[r2SCANh] Rb₃BiAs₆Se₁₂ [P3̄, #147]: calculated energy band gap = 2.32 eV
[optB88-vdW] C₂₄H₂₈N₂O₄ [C2/c, #15], P = 2 GPa: hole eff. mass (directional harmonic avg.) = 2.562 m0
[r2SCAN+D3(BJ)] Sr2TeCl2 [P-3m1]: conduction-band effective mass = 0.53 m0
[r2SCAN] LaOsAl₄ [Pmma, #51], biaxial ε∥ = +1.2%, (010) plane: average volume per atom = 19.7 Å³ per atom
[r2SCAN] Nb₃Ta₂Mo₄ [P3̄m1, #164]: elastic stiffness constant C44 = 96.93 GPa, Poisson's ratio (Hill) = 0.358, speed of sound (longitudinal, polycrystalline) = 5.298 km s⁻¹, vt (polycrystal) = 2.489 km s⁻¹, Debye temperature from elastic constants = 325.7 K
[HSE06] MgZnNa₄Si₂Se₈ [Amm2, #38], P = 2 GPa: average volume per atom = 25.6 Å³ per atom
[MACE-MPA-0 (machine-learned potential)] Cs2ScRuO6 [Fm-3m]: lowest ω_opt(Γ) (< 0 if imaginary) = 66.67 cm^-1
[EAM (force field)] CuPt [Pmma] (remark: doubtful: it relaxed to a cell whose proportions differ from the given one's by over 8%): average volume per atom = 12.7 Å³ per atom
[LAK] Sn₇Si₂C₃ [P3m1, #156], P = 6 GPa: near-Fermi-level density of states (DOS, window half-width ≈ 0.4 eV) = 0.339 states/eV per atom
[HSE06] In₄Al₃Sb₇ [R3m, #160], biaxial ε∥ = +3%, (0001) plane: calculated minimum direct energy gap = 0.555 eV, strain energy = 18.46 meV/atom, half-trace of the in-plane stress tensor (compression negative) = 2.897 GPa
[LAK] MgPt2Al [P4/mmm]: calculated energy band gap = 0.00 eV
[SCAN] Ba2Lu2O5 [C2/m]: calculated energy band gap = 3.65 eV
[MACE-MPA-0 (machine-learned potential)] Au₄AgGa [Cmmm, #65]: enthalpy of formation = -0.07 eV atom⁻¹
[r2SCAN+D3(BJ)] TiP₂O₆F₂ [P3̄, #147]: average volume per atom = 12.7 Å³ per atom
[r2SCAN] MgHgZn2TeSe3 [Cm], Cm order with 67% unlike pairs: average volume per atom = 26.6 Å³ per atom
[SCAN] Ti₃Sn [Pm3̄m, #221]: near-Fermi-level density of states (DOS, window half-width ≈ 0.2 eV) = 1.255 states/eV per atom, mean Fermi speed = 2.085 10⁵ m/s